First-principles data

Compound	Case	Theory	Remark	Result
the reaction NHNH* → NHN* + H* on Ir(100)	-	rev-vdW-DF2	-	TS N···H distance (bond cleavage) 1.45 Å; absolute value of the transition-state imaginary frequency, frozen slab 1149 cm⁻¹; net atomic Bader charges summed over the adsorbate in the transition state -0.56 e; zero-point energy contribution to the forward activation barrier -0.19 eV
adsorbed CHNH2 → adsorbed CHNH + adsorbed H on η2-CuAl(001) with Al/Cu termination, lattice axes labelled so that b < c < a	-	rev-vdW-DF2	-	TS N···H distance (bond cleavage) 1.29 Å; absolute value of the transition-state imaginary frequency, frozen slab 1115 cm⁻¹; net atomic Bader charges summed over the adsorbate in the transition state -1.32 e; zero-point energy contribution to the forward activation barrier -0.19 eV
NH3(ads) → NH2(ads) + H(ads) on acetylacetonate-covered Mo(321) (1.8 ligands/nm²)	1.67 nm² cell, acac: acetylacetonate	rev-vdW-DF2	the layer has a lower arrangement that the search missed	TS N···H distance (bond cleavage) 1.35 Å; absolute value of the transition-state imaginary frequency, frozen slab 1233 cm⁻¹; net atomic Bader charges summed over the adsorbate in the transition state -0.30 e; zero-point energy contribution to the forward activation barrier -0.16 eV
transformation of surface-bound Hf(NH3)F4 into surface-bound Hf(NH2)(HF)F3 on the hafnium/nitrogen-terminated (100) face of HfN	-	rev-vdW-DF2	-	TS N···H distance (bond cleavage) 3.06 Å; d(F–H) at the transition state for the incipient bond 0.94 Å; absolute value of the transition-state imaginary frequency, frozen slab 163 cm⁻¹; net atomic Bader charges summed over the adsorbate in the transition state -0.66 e; zero-point energy contribution to the forward activation barrier -0.10 eV
the reaction CNH2* → CNH* + H* on Al/Ru-terminated RuAl(110)	-	rev-vdW-DF2	-	TS N···H distance (bond cleavage) 1.46 Å; absolute value of the transition-state imaginary frequency, frozen slab 1140 cm⁻¹; net atomic Bader charges summed over the adsorbate in the transition state -0.52 e; zero-point energy contribution to the forward activation barrier -0.20 eV